First-principles data

We ran HSE06+D3(BJ) on 3R-TaS2 [R3m] (-2% biaxial strain in the (0001) plane) and found that its theoretical energy gap is 0.0 eV.